formula & functional & remark & result \\
\hline
amorphous phosphorus-selenium-sulfur (15 at.% P, 25 at.% Se and 60 at.% S) & r2SCAN with HSE06's shift & a learned potential made the glass & n (λ = 1550 nm) 2.248 \\
amorphous Si$_{42}$O$_{5.8}$N$_{52.2}$ & r2SCAN & a learned potential made the glass & static dielectric constant 8.12 \\
amorphous Si$_{36.2}$O$_{46.6}$N$_{17.2}$ & r2SCAN with HSE06's shift & a learned potential made the glass & computed optical band gap (Tauc) 5.68 eV; n (λ = 633 nm) 1.626 \\
amorphous Zr$_{17.9}$Bi$_{10.2}$Ti$_7$O$_{65}$ & r2SCAN+rVV10 & a learned potential made the glass & density (d) 6.211 g/cm^3; Young's modulus (Y) 101 GPa; avg. CN of cations 5.94; average bond length 2.138 Å; formation energy per atom (E$_{form}$) -2.99 eV atom⁻¹ \\
amorphous Ge11Si6Te65S18 & r2SCAN+rVV10 & a learned potential made the glass & density (d) 4.751 g/cm^3; Young's modulus (Y) 15.5 GPa; CN_avg 2.45; average bond length 2.578 Å; formation energy per atom (E$_{form}$) -0.0610 eV atom⁻¹ \\
amorphous germanium-antimony-tellurium-selenium (15 at.% Ge, 22 at.% Sb, 50 at.% Te and 13 at.% Se) & r2SCAN with HSE06's shift & a learned potential made the glass & n (λ = 1550 nm) 4.439 \\
amorphous cobalt-iron-zirconium (44 at.% Co, 40 at.% Fe and 16 at.% Zr) & r2SCAN & a learned potential made the glass & density (d) 7.953 g/cm^3; CN_avg 12.5; average bond length 2.657 Å; formation energy per atom (E$_{form}$) -0.0108 eV atom⁻¹ \\
amorphous gallium-germanium-selenium (27 at.% Ga, 5 at.% Ge and 68 at.% Se) & r2SCAN with HSE06's shift & a learned potential made the glass & n (λ = 1550 nm) 2.570 \\
amorphous Si78B22 oxynitride with 50% N & r2SCAN with HSE06's shift & a learned potential made the glass & computed optical band gap (Tauc) 4.98 eV; n (λ = 633 nm) 1.744 \\
amorphous Sb24Ge11.5Se64.5 & r2SCAN+D3 & a learned potential made the glass & computed E$_g$ excluding tail states 1.56 eV \\
amorphous germanium-arsenic-tellurium-selenium (20 at.% Ge, 5 at.% As, 30 at.% Te and 45 at.% Se) & r2SCAN & a learned potential made the glass & static dielectric constant 14.2 \\
amorphous Si$_{22.1}$La$_6$B$_{5.7}$Y$_{1.8}$O$_{64.4}$ & r2SCAN+rVV10 & a learned potential made the glass & density (d) 3.257 g/cm^3; Young's modulus (Y) 64.6 GPa; avg. CN of cations 4.46; average bond length 1.888 Å; formation energy per atom (E$_{form}$) -3.08 eV atom⁻¹ \\
amorphous Si91Al9 oxynitride with 90% N & r2SCAN & a learned potential made the glass & static dielectric constant 8.96 \\
amorphous Ge/W-doped ZnO (13 cation % Ge and 10 cation % W) & r2SCAN+rVV10 & a learned potential made the glass & density (d) 5.732 g/cm^3; Young's modulus (Y) 80.7 GPa; avg. CN of cations 4.39; average bond length 1.945 Å; formation energy per atom (E$_{form}$) -1.73 eV atom⁻¹ \\
amorphous iron-cobalt-phosphorus (71 at.% Fe, 15 at.% Co and 14 at.% P) & r2SCAN & a learned potential made the glass & density (d) 7.424 g/cm^3; CN_avg 12.4; average bond length 2.565 Å; formation energy per atom (E$_{form}$) -0.0545 eV atom⁻¹ \\
amorphous germanium-tellurium-sulfur (9 at.% Ge, 41 at.% Te and 50 at.% S) & r2SCAN with HSE06's shift & a learned potential made the glass; this method failed a lab check: Tauc gap, between like materials & computed optical band gap (Tauc) 0.930 eV \\
amorphous Zr92La8 oxynitride with 5% N & r2SCAN with HSE06's shift & a learned potential made the glass & computed optical band gap (Tauc) 4.29 eV; n (λ = 633 nm) 2.220 \\
amorphous germanium-tellurium-selenium (26 at.% Ge, 29 at.% Te and 45 at.% Se) & r2SCAN & a learned potential made the glass & static dielectric constant 13.8 \\
amorphous Si$_{22.7}$K$_{9.4}$B$_{7.1}$O$_{60.8}$ & r2SCAN with HSE06's shift & a learned potential made the glass & computed optical band gap (Tauc) 6.54 eV; n (λ = 633 nm) 1.472 \\
amorphous Ca70Mg20La10 & r2SCAN & a learned potential made the glass & density (d) 2.007 g/cm^3; CN_avg 12.3; average bond length 3.791 Å; formation energy per atom (E$_{form}$) 0.0518 eV atom⁻¹ \\
amorphous Hf$_{23.9}$Lu$_{7.7}$Al$_{3.5}$O$_{64.8}$ & r2SCAN with HSE06's shift & a learned potential made the glass & computed optical band gap (Tauc) 5.54 eV; n (λ = 633 nm) 2.053 \\
amorphous SiC$_{8.3}$N$_{0.7}$ (ρ = 3.096 g/cm³) & r2SCAN+rVV10 & a learned potential made the glass & Young's modulus (Y) 497 GPa; CN_avg 3.61; average bond length 1.580 Å; formation energy per atom (E$_{form}$) 0.503 eV atom⁻¹; pressure 12 GPa \\
amorphous In/Si-doped SnO$_2$ (17 cation % In and 5 cation % Si) & r2SCAN with HSE06's shift & a learned potential made the glass & computed optical band gap (Tauc) 2.22 eV; n (λ = 633 nm) 2.060 \\
amorphous germanium-antimony-tellurium-sulfur (10 at.% Ge, 7 at.% Sb, 70 at.% Te and 13 at.% S) & r2SCAN with HSE06's shift & a learned potential made the glass; this method failed a lab check: Tauc gap, between like materials & computed optical band gap (Tauc) 0.665 eV \\